compound, symmetry, system, functional, result
SrMg5Ga2, No. 71, "(011) face, terminated by Sr over Mg", r2SCAN, WF 2.47 eV
FeAl3, No. 136, "(101) face, terminated by Fe over Al, from the bulk band edges", r2SCAN, ionization energy 4.94 eV